Simulation summary

Si3Ge in the P-4m2 structure with 2.08% substitution of Si by Bi (7.5×10²⁰ cm⁻³), ordered alloy, periodic array of neutral dopants, site beside 2 Si and 2 Ge, at the undoped r2SCAN lattice, site symmetry mm2, no spin-orbit coupling by HSE06 on r2SCAN geometries (remark: not checked against measurements; another form is close in energy, and other methods may prefer it) -> energy of the conduction valley at 0.33 of the way from Γ to Z relative to the band edge (undoped host) 0.179 eV, change on doping in the energy of the conduction valley at 0.33 of the way from Γ to Z relative to the band edge -0.062 eV
Si3Ge in the P-4m2 structure with 0.694% substitution of Si by B (2.5×10²⁰ cm⁻³), ordered alloy, periodic array of neutral dopants, site beside 4 Si, at the undoped r2SCAN lattice, site symmetry -42m, no spin-orbit coupling by TASK on r2SCAN geometries (remark: not checked against measurements; another form is close in energy, and other methods may prefer it) -> energy of the conduction valley at 0.33 of the way from Γ to Z relative to the band edge (undoped host) 0.254 eV, change on doping in the energy of the conduction valley at 0.33 of the way from Γ to Z relative to the band edge 0.012 eV
Si3Ge in the P-4m2 structure with 6.25% substitution of Ge by Sn (7.5×10²⁰ cm⁻³), ordered alloy, periodically repeated neutral dopants, lattice constants fixed at the undoped r2SCAN values, no SOC by TASK on r2SCAN geometries (remark: not checked against measurements) -> energy of the conduction valley at 0.33 of the way from Γ to Z relative to the band edge (undoped host) 0.254 eV, change on doping in the energy of the conduction valley at 0.33 of the way from Γ to Z relative to the band edge 0.010 eV
Si3Ge in the P-4m2 structure with 2.08% substitution of Ge by Bi (2.5×10²⁰ cm⁻³), ordered alloy, periodically repeated neutral dopants, lattice constants fixed at the undoped r2SCAN values, no SOC by LAK on r2SCAN geometries (remark: not checked against measurements) -> energy of the conduction valley at 0.33 of the way from Γ to Z relative to the band edge (undoped host) 0.156 eV, change on doping in the energy of the conduction valley at 0.33 of the way from Γ to Z relative to the band edge 0.061 eV
P-doped Si3Ge (P-4m2) with 12.5% of the Ge sites substituted (1.5×10²¹ cm⁻³), ordered alloy, periodically repeated neutral dopants, lattice constants fixed at the undoped r2SCAN values, no SOC by TASK on r2SCAN geometries (remark: not checked against measurements) -> energy of the conduction valley at 0.33 of the way from Γ to Z relative to the band edge (undoped host) 0.254 eV, change on doping in the energy of the conduction valley at 0.33 of the way from Γ to Z relative to the band edge 0.048 eV
Si3Ge (P-4m2) with As on 12.5% of the Ge sites (1.5×10²¹ cm⁻³), ordered alloy, periodic array of neutral dopants, at the undoped r2SCAN lattice, no spin-orbit coupling by r2SCAN meta-GGA (remark: not checked against measurements) -> energy of the conduction valley at 0.33 of the way from Γ to Z relative to the band edge (undoped host) 0.189 eV, change on doping in the energy of the conduction valley at 0.33 of the way from Γ to Z relative to the band edge 0.094 eV
Si3Ge (P-4m2) with Sn on 4.17% of the Si sites (1.5×10²¹ cm⁻³), ordered alloy, periodic array of neutral dopants, site beside 2 Si and 2 Ge, at the undoped r2SCAN lattice, site symmetry mm2, no spin-orbit coupling by r2SCAN meta-GGA (remark: not checked against measurements; another form is close in energy, and other methods may prefer it) -> energy of the conduction valley at 0.33 of the way from Γ to Z relative to the band edge (undoped host) 0.189 eV, change on doping in the energy of the conduction valley at 0.33 of the way from Γ to Z relative to the band edge 0.005 eV
Te-doped Si3Ge (P-4m2, 1.5×10²¹ cm⁻³, 12.5% of Ge sites substituted), ordered alloy, periodically repeated neutral dopants, lattice constants fixed at the undoped r2SCAN values, no SOC by r2SCAN meta-GGA (remark: not checked against measurements) -> energy of the conduction valley at 0.33 of the way from Γ to Z relative to the band edge (undoped host) 0.189 eV, change on doping in the energy of the conduction valley at 0.33 of the way from Γ to Z relative to the band edge 0.216 eV
Te-doped Si3Ge (P-4m2, 1.5×10²¹ cm⁻³, 4.17% of Si sites substituted), ordered alloy, periodic array of neutral dopants, site beside 2 Si and 2 Ge, at the undoped r2SCAN lattice, site symmetry mm2, no spin-orbit coupling by LAK on r2SCAN geometries (remark: not checked against measurements; another form is close in energy, and other methods may prefer it) -> energy of the conduction valley at 0.33 of the way from Γ to Z relative to the band edge (undoped host) 0.156 eV, change on doping in the energy of the conduction valley at 0.33 of the way from Γ to Z relative to the band edge -0.170 eV
Si3Ge in the P-4m2 structure with 3.12% substitution of Ge by As (3.8×10²⁰ cm⁻³), ordered alloy, periodically repeated neutral dopants, lattice constants fixed at the undoped r2SCAN values, no SOC by LAK on r2SCAN geometries (remark: not checked against measurements) -> energy of the conduction valley at 0.33 of the way from Γ to Z relative to the band edge (undoped host) 0.156 eV, change on doping in the energy of the conduction valley at 0.33 of the way from Γ to Z relative to the band edge 0.055 eV
Si3Ge (P-4m2) with P on 2.08% of the Ge sites (2.5×10²⁰ cm⁻³), ordered alloy, periodic array of neutral dopants, at the undoped r2SCAN lattice, no spin-orbit coupling by TASK on r2SCAN geometries (remark: not checked against measurements) -> energy of the conduction valley at 0.33 of the way from Γ to Z relative to the band edge (undoped host) 0.254 eV, change on doping in the energy of the conduction valley at 0.33 of the way from Γ to Z relative to the band edge 0.005 eV
Si3Ge (P-4m2) with As on 2.08% of the Ge sites (2.5×10²⁰ cm⁻³), ordered alloy, periodic array of neutral dopants, at the undoped r2SCAN lattice, no spin-orbit coupling by TASK on r2SCAN geometries (remark: not checked against measurements) -> energy of the conduction valley at 0.33 of the way from Γ to Z relative to the band edge (undoped host) 0.254 eV, change on doping in the energy of the conduction valley at 0.33 of the way from Γ to Z relative to the band edge 0.026 eV